a-Se39As21Ge20S20 by r2SCAN+rVV10 (remark: a learned potential made the glass) => density 3.878 g/cm³, Young's modulus 16.8 GPa, mean coordination 2.61, mean bond length 2.361 Å, formation energy -0.153 eV/atom
a-Se32S31Ge22P15 by r2SCAN+rVV10 (remark: a learned potential made the glass) => density 3.282 g/cm³, Young's modulus 15.3 GPa, mean coordination 2.59, mean bond length 2.280 Å, formation energy -0.171 eV/atom